First-principles data

NdGa2 (P6/mmm)
functional: r2SCAN
remark: metallic, and in good metals electrons carry most of the heat
Pugh's ratio B/G: 1.25
vl: 4.80 km s⁻¹
transverse sound velocity: 2.98 km s⁻¹
vm: 3.29 km s⁻¹
θD: 347 K
minimum lattice thermal conductivity κ_min: 0.75 W/mK

monoclinic Ra₂CuO₆H₆ (No. 14)
functional: r2SCAN shifted to the HSE06 gap
589 nm refractive index along an indicatrix axis inclined at 9° to a: 1.70
refractive index nb at 589 nm: 1.71
refractive index at 589 nm nearly normal to the ab plane: 1.73

Li2TcO4 (I-42d)
functional: r2SCAN
spontaneous magnetization: 0.14 T

monoclinic PaIn₂Br₆ (No. 14)
functional: r2SCAN+rVV10
distance to the convex hull: 0.0 meV atom⁻¹
crystal binding energy relative to isolated atoms: 3.62 eV atom⁻¹
density: 5.01 g/cc
DFT+SOC formation energy: -1.276 eV atom⁻¹

BaAu11Ga (C2/m)
functional: r2SCAN
nearest-neighbour Au–Ga distance: 2.54 Å
shortest Au–Au distance: 2.76 Å
nearest-neighbour Ba–Au distance: 3.43 Å

orthorhombic AlCo₃Fe₂ (No. 65)
functional: r2SCAN
ωp: 5.51 eV
r.m.s. Fermi speed: 8.88 ×10⁵ m/s
ρ0λ product: 14.8 ×10⁻¹⁶ Ω m²
lowest plasma frequency ωp: 5.33 eV
maximum plasma frequency: 5.78 eV
ρ × λ (best axis): 13.7 ×10⁻¹⁶ Ω m²

tetragonal AlPd₃Sr₂Ge₄ (No. 115)
functional: r2SCAN
bulk modulus B0: 88 GPa

ScAgZnSn (Pmmm)
functional: r2SCAN
Re εr at 633 nm wavelength: -1.8
optical dielectric constant (imaginary part, 633 nm): 20